First-principles data

## two adjacent substitutional N atoms on Te sites within the same Te layer of suspended single-layer 2H-MoTe2
r²SCAN+rVV10 results
remark: a lower bound, as the guest's own compounds aren't counted; not checked against measurements
ΔEf, neutral charge state, Mo-rich, N supplied by N2 gas: 0.78 eV
ΔEf, neutral charge state, Te-rich, N supplied by N2 gas: 1.44 eV

## isolated Ti adatom on a freestanding 2H-phase WS2 monolayer biaxially stretched by 2%
rev-vdW-DF2 results
remark: not checked against measurements
neutral formation energy referenced to hcp Ti: 2.14 eV